DFT results

formula  symmetry  case  functional  remark  ionization energy [eV]
MgMnBi₂S₄Cl₂ (010)  C2/m, No. 12  7.7 Å thick layer  hybrid DFT (HSE06)  not the ground state  6.3